KLaTi<sub>2</sub>O<sub>6</sub> in Amm2, #38, -1% biaxial strain in the (001) plane by PBEsol+U → E(ε) − E(0) 3.113 meV atom⁻¹, direction-averaged in-plane stress σ<sub>ip</sub> (positive for tension) -3.952 GPa
Sn2GeSi3N8 in Pm, -3% biaxial strain in the (001) plane by GGA-PBEsol → E(ε) − E(0) 18.77 meV atom⁻¹, direction-averaged in-plane stress σ<sub>ip</sub> (positive for tension) -8.250 GPa
wurtzite CuCl, +3% biaxial strain in the (0001) plane by DFT-LDA → E(ε) − E(0) 7.692 meV atom⁻¹, direction-averaged in-plane stress σ<sub>ip</sub> (positive for tension) 2.323 GPa
beta-GeBr<sub>4</sub>, +1.5% biaxial strain in the (001) plane by rev-vdW-DF2 → E(ε) − E(0) 0.629 meV atom⁻¹, direction-averaged in-plane stress σ<sub>ip</sub> (positive for tension) 0.191 GPa
Ga3Al3As5Sb in P3m1, +2% biaxial strain in the (0001) plane by DFT-LDA → E(ε) − E(0) 8.817 meV atom⁻¹, direction-averaged in-plane stress σ<sub>ip</sub> (positive for tension) 2.954 GPa
Ge<sub>9</sub>Si in I-4m2, #119, +2.25% shear strain between [001] and [110] by r²SCAN → E(ε) − E(0) 2.467 meV atom⁻¹, tangential stress 1.555 GPa
GaAlP<sub>2</sub> in P-4m2, #115, +2.4% biaxial strain in the (110) plane by PET-OMAD-S (machine-learned potential) → E(ε) − E(0) 8.444 meV atom⁻¹, direction-averaged in-plane stress σ<sub>ip</sub> (positive for tension) 2.714 GPa
Co<sub>4</sub>Hf<sub>4</sub>Si<sub>7</sub> in I4/mmm, #139, -2% biaxial strain in the (001) plane by PET-MAD-S 1.6 (machine-learned potential) → E(ε) − E(0) 14.26 meV atom⁻¹, direction-averaged in-plane stress σ<sub>ip</sub> (positive for tension) -8.751 GPa
33R-SiC, -1.6% uniaxial strain along [0001] by Tersoff (force field) → E(ε) − E(0) 4.588 meV atom⁻¹, stress along the uniaxial loading direction (positive for tension) -9.179 GPa
tetragonal BaTiO<sub>3</sub> in P4mm, #99, +1% biaxial strain in the (001) plane, other dimensions held by PET-OMAD-S (machine-learned potential) → E(ε) − E(0) 3.034 meV atom⁻¹, direction-averaged in-plane stress σ<sub>ip</sub> (positive for tension) 3.707 GPa
Fe<sub>2</sub>PtNi<sub>5</sub> in Pmmm, #47, -1% biaxial strain in the (001) plane by PET-OMat-S (machine-learned potential) → E(ε) − E(0) 1.815 meV atom⁻¹, direction-averaged in-plane stress σ<sub>ip</sub> (positive for tension) -2.523 GPa
Ga<sub>5</sub>Al<sub>3</sub>N<sub>8</sub> in Cm, #8, -2% uniaxial strain along [001] by PET-OMat-S (machine-learned potential) → E(ε) − E(0) 3.646 meV atom⁻¹, stress along the uniaxial loading direction (positive for tension) -5.110 GPa